Computed values

* trigonal ordered Mg0.375Hg0.25Zn0.375S [P3m1]: r2SCAN meta-GGA electron band mass 0.20 m_e
* trigonal PbTa2O6 (lead metatantalate) [P-31m]: HSE06 hybrid DFT electron band mass 0.84 m_e